Calculated properties

Compound & System & Theory & Remark & Result \\
\hline
short-circuited TiN(111)/wz-Ga$_{0.67}$Sc$_{0.33}$N(0001)/TiN(111) heterostructure with each electrode terminated by its Ti plane & monodomain ordered-alloy slab of 8 cation planes, minority cations forming zigzag chains, NaCl-structure TiN strained to be commensurate with the slab & PBEsol on r²SCAN+rVV10 geometries & not checked against measurements; an interface reacted & out-of-plane electric field in the film (negative when opposite to the polarization) -3.8 MV/cm \\
(100)-oriented tetragonal Hf$_{0.5}$Zr$_{0.5}$O$_{2}$ film (P42/nmc) sandwiched between short-circuited titanium-terminated TiN(111) electrodes & 8 cation planes thick, ordered alloy, clamped to the polar phase's lattice, pseudocubic indices, fourfold axis in the plane along the polar phase's long axis, rock-salt TiN strained to fit the film, abrupt single-domain model & r²SCAN+rVV10 & not checked against measurements & electric field across the film thickness (magnitude) 0.0 MV/cm \\
a shorted capacitor of wurtzite AlN (0001) between Si-ended NiSi2(111) electrodes & 8 cation planes thick, fluorite-type NiSi2 strained to fit the film, abrupt single-domain model & r²SCAN+rVV10 & not checked against measurements; the electrode is strained by up to 5.8%; an electrode reconstructed & out-of-plane electric field in the film (negative when opposite to the polarization) 5.8 MV/cm \\
a shorted capacitor of polar (Pca21) ZrO2 (111) between Cu(111) electrodes & 6 cation planes thick, fcc Cu strained to fit the film, abrupt single-domain model, polarization counted from cubic fluorite & PBEsol on r²SCAN+rVV10 geometries & not checked against measurements; the electrode is strained by up to 5.3% & out-of-plane electric field in the film (negative when opposite to the polarization) -1.0 MV/cm \\
a shorted capacitor of wurtzite Al0.67Sc0.33N (0001) between Ti-ended TiN(111) electrodes & 8 cation planes thick, ordered alloy with zigzag chains of the rarer cation, rock-salt TiN strained to fit the film, abrupt single-domain model, with 1/3 N removed for each outermost cation at its top interface, polarized toward the top interface & LDA on r²SCAN+rVV10 geometries & not checked against measurements; the electrode is strained by up to 5.6% & out-of-plane electric field in the film (negative when opposite to the polarization) -0.5 MV/cm \\
FE Hf$_{0.5}$Zr$_{0.5}$O$_{2}$(111) (Pca2_1) between (111)-oriented iridium plates with no voltage across them & 8-cation-plane slab with ordered cations, fcc Ir epitaxially strained to the slab, atomically abrupt contacts, no domain walls, zero of polarization at cubic fluorite & RPBE on r²SCAN+rVV10 geometries & not checked against measurements & out-of-plane electric field in the film (negative when opposite to the polarization) 0.6 MV/cm \\
orthorhombic (Pca2_1) Hf$_{0.5}$Zr$_{0.5}$O$_{2}$(111) ferroelectric capacitor with Ru(0001) electrodes at zero bias & 6 cation planes thick, ordered alloy, hcp Ru strained to fit the film, abrupt single-domain model, polarization counted from cubic fluorite, with Ta in place of all the outermost cations and 1/2 O added for each outermost cation at its top interface, polarized away from the top interface & PBEsol on r²SCAN+rVV10 geometries & not checked against measurements & out-of-plane electric field in the film (negative when opposite to the polarization) 5.1 MV/cm \\
a shorted capacitor of tetragonal (P4mm) BaTiO3 (001) between Pt(001) electrodes & 16 cation planes thick, ending in TiO2 below and BaO above, fcc Pt strained to fit the film, abrupt single-domain model, polarized toward the top interface, reached by spontaneous reversal from the opposite polarity & TASK on r²SCAN+rVV10 geometries & not checked against measurements & out-of-plane electric field in the film (negative when opposite to the polarization) 2.3 MV/cm \\
short-circuited RhAl(001)/wz-Al$_{0.67}$Sc$_{0.33}$N(0001)/RhAl(001) heterostructure with each electrode terminated by its Al plane & single-domain ordered alloy film of 8 cation planes, less abundant cation in zigzag chains, atomically sharp contacts to CsCl-type RhAl strained to the film & TASK on r²SCAN+rVV10 geometries & not checked against measurements; the electrode is strained by up to 5.3% & out-of-plane electric field in the film (negative when opposite to the polarization) 7.3 MV/cm \\
polar o-phase (Pca21) Hf$_{0.5}$Zr$_{0.5}$O$_{2}$(001) capacitor with NiO$_{2}$-terminated LaNiO$_{3}$(001) top and bottom electrodes shorted together & 8 cation planes thick, ordered alloy, cubic perovskite LaNiO3 strained to fit the film, abrupt single-domain model, polarization counted from cubic fluorite & RPBE on r²SCAN+rVV10 geometries & not checked against measurements; the electrode is strained by up to 6.2%; an electrode reconstructed; a band edge is near the Fermi level in r2SCAN+rVV10, so carriers may spill into the film & out-of-plane electric field in the film (negative when opposite to the polarization) -1.5 MV/cm \\
short-circuited SrRuO$_{3}$/BaTiO$_{3}$/SrRuO$_{3}$ (001) capacitor with a tetragonal P4mm film and SrO-terminated electrodes & 13 cation planes with TiO$_{2}$ outermost, SrRuO$_{3}$ (Pm-3m perovskite) strained to the film's in-plane cell, sharp-interface monodomain model & r²SCAN+rVV10 & not checked against measurements & out-of-plane electric field in the film (negative when opposite to the polarization) -2.3 MV/cm \\
shorted MIM structure with rhodium-terminated RhAl(001) plates and a (001)-oriented P4mm BaTiO$_{3}$ insulator & 16 cation planes thick, ending in TiO2 below and BaO above, CsCl-type RhAl strained to fit the film, abrupt single-domain model, polarized toward the top interface, reached by spontaneous reversal from the opposite polarity & PBEsol on r²SCAN+rVV10 geometries & not checked against measurements; the electrode is strained by up to 5.7%; a band edge may be pinned at the Fermi level & out-of-plane electric field in the film (negative when opposite to the polarization) 0.6 MV/cm \\
orthorhombic (Pca2_1) Hf$_{0.5}$Zr$_{0.5}$O$_{2}$(001) ferroelectric capacitor with Mo(110) electrodes at zero bias & 8 cation monolayers, ordered alloy, bcc Mo epitaxially strained to the film, abrupt interfaces, single domain, cubic fluorite reference for P, modified top interface (outermost cations all Al, 1/2 O vacancies per outermost cation), P directed from the film into the top electrode & LDA on r²SCAN+rVV10 geometries & not checked against measurements & out-of-plane electric field in the film (negative when opposite to the polarization) -3.1 MV/cm \\
a shorted capacitor of tetragonal (P4mm) BaTiO3 (001) between O-ended RuO2(110) electrodes & 11 cation planes thick, ending in BaO, rutile RuO2 strained to fit the film, single domain & RPBE on r²SCAN+rVV10 geometries & not checked against measurements; an interface reacted; sensitive to spin & out-of-plane electric field in the film (negative when opposite to the polarization) -0.5 MV/cm \\
MoN/o-HfO$_{2}$/MoN stack in short circuit ((111)-oriented Pca2_1 film, Mo-terminated (0001) electrodes) & 6 cation layers, mismatch taken up by straining the NiAs-type MoN, abrupt interfaces, no domain walls, P = 0 taken at cubic fluorite & r²SCAN+rVV10 & not checked against measurements; the electrode is strained by up to 5.9% & out-of-plane electric field in the film (negative when opposite to the polarization) -0.6 MV/cm \\
a shorted capacitor of tetragonal (P4mm) PbZr0.5Ti0.5O3 (001) between SrO-ended SrMoO3(001) electrodes & 17 cation planes thick, ending in (Zr,Ti)O2, ordered alloy, cubic perovskite SrMoO3 strained to fit the film, abrupt single-domain model & TASK on r²SCAN+rVV10 geometries & not checked against measurements; carriers spilled into the film in r2SCAN+rVV10, so barriers and fields reflect a pinned band edge, not the interface & out-of-plane electric field in the film (negative when opposite to the polarization) -6.5 MV/cm \\
tetragonal (P4mm) PbTiO$_{3}$(001) sandwiched between short-circuited Pt(001) electrodes & film: 17 cation layers, termination: PbO, biaxial strain: -3%, electrodes: Pt (fcc) strained to the film, model: abrupt single-domain & LDA on r²SCAN+rVV10 geometries & not checked against measurements; a band edge may be pinned at the Fermi level & out-of-plane electric field in the film (negative when opposite to the polarization) -2.0 MV/cm \\
orthorhombic (Pca2_1) Hf$_{0.5}$Zr$_{0.5}$O$_{2}$(001) ferroelectric capacitor with W(110) electrodes at zero bias & 8 cation monolayers, ordered alloy, bcc W epitaxially strained to the film, abrupt interfaces, single domain, cubic fluorite reference for P, modified top interface (outermost cations all Al, 1/2 O vacancies per outermost cation), P directed from the film into the top electrode & r²SCAN+rVV10 & not checked against measurements & out-of-plane electric field in the film (negative when opposite to the polarization) -0.8 MV/cm \\
(0001)-oriented WZ Al$_{0.67}$Sc$_{0.33}$N between two shorted SrRuO$_{3}$(001) electrodes terminated by RuO$_{2}$ planes & 8 cation planes thick, ordered alloy with zigzag chains of the rarer cation, cubic perovskite SrRuO3 strained to fit the film, single domain & PBEsol on r²SCAN+rVV10 geometries & not checked against measurements; the electrode is strained by up to 6.2%; an electrode reconstructed; an interface reacted; a band edge is near the Fermi level in r2SCAN+rVV10, so carriers may spill into the film & out-of-plane electric field in the film (negative when opposite to the polarization) -7.1 MV/cm \\
wurtzite AlN(0001) capacitor with short-circuited Rh(111) electrodes & thickness = 8 cation planes, misfit strain applied to the fcc Rh electrodes, abrupt interfaces and a single domain assumed & r²SCAN+rVV10 & not checked against measurements & out-of-plane electric field in the film (negative when opposite to the polarization) -0.5 MV/cm \\
a shorted capacitor of wurtzite AlN (0001) between SrO-ended SrMoO3(001) electrodes & 8 cation planes thick, cubic perovskite SrMoO3 strained to fit the film, single domain & PBEsol on r²SCAN+rVV10 geometries & not checked against measurements; an electrode reconstructed; an interface reacted; sensitive to spin & out-of-plane electric field in the film (negative when opposite to the polarization) -18.7 MV/cm \\
wurtzite Al$_{0.67}$Sc$_{0.33}$N(0001) capacitor with short-circuited Al(111) electrodes & sharp-interface monodomain model, 16 cation planes, ordered supercell with zigzag minority-cation chains, Al (fcc, Fm-3m) strained to the film's in-plane cell & RPBE on r²SCAN+rVV10 geometries & not checked against measurements; an electrode reconstructed & out-of-plane electric field in the film (negative when opposite to the polarization) 0.5 MV/cm \\
wurtzite-phase AlN(0001) film with top and bottom WSi$_{2}$(110) electrodes shorted together & 8 cation planes thick, tetragonal WSi2 strained to fit the film, abrupt single-domain model & TASK on r²SCAN+rVV10 geometries & not checked against measurements; an electrode reconstructed & out-of-plane electric field in the film (negative when opposite to the polarization) 2.0 MV/cm \\
short-circuited TiN(111)/wz-AlN(0001)/TiN(111) heterostructure with each electrode terminated by its N plane & t$_{FE}$ = 8 cation layers, TiN (rock salt) strained to the FE, abrupt interfaces, single domain & RPBE on r²SCAN+rVV10 geometries & not checked against measurements; an electrode reconstructed; sensitive to the k-mesh & out-of-plane electric field in the film (negative when opposite to the polarization) 2.2 MV/cm \\
wurtzite GaN(0001) capacitor with short-circuited Mo(110) electrodes & film: 8 cation layers, single domain, electrodes: BCC Mo strained to film, interfaces: abrupt & LDA on r²SCAN+rVV10 geometries & not checked against measurements; a band edge is near the Fermi level in r2SCAN+rVV10, so carriers may spill into the film & out-of-plane electric field in the film (negative when opposite to the polarization) 5.8 MV/cm \\
orthorhombic (Pca2_1) ZrO$_{2}$(001) ferroelectric capacitor with W(110) electrodes at zero bias & single-domain ferroelectric 8 cation planes thick, misfit taken up by straining bcc W, abrupt interfaces, taking P = 0 for cubic fluorite & RPBE on r²SCAN+rVV10 geometries & not checked against measurements & out-of-plane electric field in the film (negative when opposite to the polarization) 0.7 MV/cm \\
MFM capacitor at 0 V (ferroelectric: Pca21 ZrO$_{2}$ (001), both electrodes: Co-terminated CoSi$_{2}$ (001)) & idealized single-domain stack with sharp interfaces, film of 8 cation planes, its in-plane lattice imposed on CoSi$_{2}$ (CaF2 prototype), polarization taken as the change from cubic fluorite & RPBE on r²SCAN+rVV10 geometries & not checked against measurements & out-of-plane electric field in the film (negative when opposite to the polarization) 5.9 MV/cm \\
orthorhombic (Pca2_1) ZrO$_{2}$(111) ferroelectric capacitor with Ru(0001) electrodes at zero bias & 6 cation layers thick, hcp Ru strained to match the film, abrupt interfaces, single domain, polarization relative to cubic fluorite & r²SCAN+rVV10 & not checked against measurements & out-of-plane electric field in the film (negative when opposite to the polarization) 1.5 MV/cm \\
ZrB$_{2}$/o-Hf$_{0.5}$Zr$_{0.5}$O$_{2}$/ZrB$_{2}$ stack in short circuit ((001)-oriented Pca2_1 film, Zr-terminated (0001) electrodes) & 8-cation-plane slab with ordered cations, ZrB$_{2}$ in the AlB$_{2}$ structure epitaxially strained to the slab, atomically abrupt contacts, no domain walls, zero of polarization at cubic fluorite & RPBE on r²SCAN+rVV10 geometries & not checked against measurements; the film became distorted at an interface & out-of-plane electric field in the film (negative when opposite to the polarization) -2.1 MV/cm \\
wurtzite Al$_{0.75}$Y$_{0.25}$N(0001) capacitor with short-circuited Cu(111) electrodes & sharp-interface monodomain model, 8 cation planes, ordered supercell with zigzag minority-cation chains, Cu (fcc, Fm-3m) strained to the film's in-plane cell & PBEsol on r²SCAN+rVV10 geometries & not checked against measurements & out-of-plane electric field in the film (negative when opposite to the polarization) 0.5 MV/cm \\
tetragonal (P4mm) BaTiO$_{3}$(001) sandwiched between short-circuited Al(001) electrodes & 16 cation planes thick, ending in TiO2 below and BaO above, fcc Al strained to fit the film, abrupt single-domain model, polarized toward the top interface, polarity named as it started & r²SCAN+rVV10 & not checked against measurements; the film lost most of its polarization as it relaxed; an electrode reconstructed; carriers spilled into the film in r2SCAN+rVV10, so barriers and fields reflect a pinned band edge, not the interface; rough, as the potential in the film isn't linear & out-of-plane electric field in the film (negative when opposite to the polarization) -1.3 MV/cm \\
short-circuited IrO$_{2}$(100)/wz-AlN(0001)/IrO$_{2}$(100) heterostructure with each electrode terminated by its O plane & 8-cation-layer single-domain film, rutile-type IrO$_{2}$ coherently strained to it & TASK on r²SCAN+rVV10 geometries & not checked against measurements; an electrode reconstructed; an interface reacted & out-of-plane electric field in the film (negative when opposite to the polarization) -1.7 MV/cm \\